Simulation summary

Q: What does DFT-r2SCAN give for BeZnGeSiAs₄ (space group I4̄, #82)?
A: The ρ is 4.772 g/cm3, the avg. NN distance r_NN is 2.330 angstrom, the lattice parameter a is 5.495 angstrom, the lattice parameter c is 10.94 angstrom and the mean distance between the zinc site and the 4 closest atoms is 2.423 angstrom.